DFT results

| Formula | Symmetry | System | Functional | Result |
|---|---|---|---|---|
| MoSeTe | No. 186 | - | DFT (LDA) | mean electron effective mass 0.48 m_e |
| rock-salt vanadium nitride | No. 225 | on the lattice of TiN | revPBE | net magnetic moment 0.00 μB/atom |